Calculated properties

1. V5Te4 (C2/m): r2SCAN+rVV10 crystallographic density Dx 6.57 g/cm3, decomposition energy (negative if stable) 9 meV per atom, atomization energy per atom 4.41 eV/atom, total density of states (TDOS) at EF 0.03 per eV per atom